Comparing methods with experiment: density

RuXeF7 (P21/c)
- calculated, r²SCAN+rVV10: 4.12 g/cm³
- experiment: 3.78 g/cm³ (298 K)

BaZn2Sn2 (P4/nmm)
- calculated, PBEsol: 6.757 g/cm³
- calculated, PBE: 6.38 g/cm³
- calculated, r²SCAN+rVV10: 6.68 g/cm³
- calculated, r2SCAN: 6.56 g/cm³
- experiment: 6.63 g/cm³ (CaBe2Ge2 type, measured density)

normal spinel Zn2SnO4 (Fd-3m)
- calculated, PBE: 6.203 g/cm³
- experiment: 6.393 g/cm³ (spinel, X-ray density)

tetragonal Ba2YCu3O6 (P4/mmm)
- calculated, r²SCAN+U: 6.12 g/cm³
- calculated, r²SCAN+rVV10: 6.22 g/cm³
- calculated, r2SCAN: 6.13 g/cm³
- calculated, PBE: 5.924 g/cm³
- experiment: 6.19 g/cm³ (tetragonal oxygen-defect perovskite, single crystal, X-ray density from cell, single-crystal X-ray diffraction)

Mo3Be (Pm-3n)
- calculated, r²SCAN+rVV10: 8.85 g/cm³
- calculated, PBE: 8.7 g/cm³
- calculated, r2SCAN: 8.79 g/cm³
- experiment: 8.425 g/cm³ (X-ray density)

SiO2 (P1)
- calculated, r2SCAN: 1.949 g/cm³
- calculated, HSE06: 1.941 g/cm³
- calculated, PBEsol: 1.927 g/cm³
- calculated, PBE: 1.903 g/cm³
- experiment: 2.281 g/cm³ (α-tridymite, triclinic (pseudo-orthorhombic))

LaAl3 (P63/mmc)
- calculated, r2SCAN: 3.676 g/cm³
- experiment: 4.12 g/cm³ (X-ray density)

ZrSiTe (P4/nmm)
- calculated, LDA: 6.74 g/cm³
- calculated, PBEsol: 6.57 g/cm³
- calculated, r²SCAN+D3(BJ): 6.118 g/cm³
- calculated, PBE: 5.86 g/cm³
- calculated, r2SCAN: 5.87 g/cm³
- experiment: 6.309 g/cm³ (tetragonal, X-ray density from lattice parameters)

natrite (Na2CO3)
- calculated, r2SCAN: 2.61 g/cm³
- calculated, PBEsol: 2.564 g/cm³
- calculated, PBE0: 2.54 g/cm³
- calculated, HSE06: 2.54 g/cm³
- calculated, PBE: 2.45 g/cm³
- experiment: 2.533 g/cm³ (given as specific gravity)
- experiment: 2.53 g/cm³ (printed as specific gravity)

Ag6Si2O7 (P2/c)
- calculated, HSE06: 6.46 g/cm³
- calculated, r2SCAN: 6.72 g/cm³
- experiment: 6.58 g/cm³ (monoclinic, single crystal)

Zr5Ge3 (P63/mcm)
- calculated, r2SCAN: 7.04 g/cm³
- calculated, PBEsol: 7.245 g/cm³
- calculated, r²SCAN+rVV10: 7.1 g/cm³
- experiment: 7.29 g/cm³ (Mn5Si3 type, x-ray density)

Mn2B (Fddd)
- calculated, r2SCAN: 7.799 g/cm³
- experiment: 7.19 g/cm³ (orthorhombic, FeCrB type, single crystal, X-ray diffraction)

alpha-Ga
- calculated, r2SCAN: 6.03 g/cm³
- calculated, PBEsol: 5.97 g/cm³
- calculated, r²SCAN+rVV10: 6.12 g/cm³
- calculated, PBE: 5.639 g/cm³
- experiment: 5.907 g/cm³ (orthorhombic, A11)
- experiment: 5.91 g/cm³ (alpha (A11))

SrAu2Ge2 (I4/mmm)
- calculated, PBE: 9.4 g/cm³
- calculated, LDA: 10.24 g/cm³
- calculated, r²SCAN+rVV10: 9.87 g/cm³
- calculated, r2SCAN: 9.7 g/cm³
- experiment: 9.89 g/cm³ (ThCr2Si2 type, X-ray density, X-ray diffraction)

normal spinel ZnV2O4
- calculated, PBE: 5.15 g/cm³
- calculated, r2SCAN: 5.26 g/cm³
- experiment: 5.16 g/cm³ (spinel, X-ray density)
- experiment: 5.17 g/cm³ (spinel, X-ray density)
- experiment: 5100 kg/m³, or 5.1 g/cm³

WBe22 (Fd-3m)
- calculated, r2SCAN: 3.29 g/cm³
- experiment: 3.225 g/cm³ (X-ray density)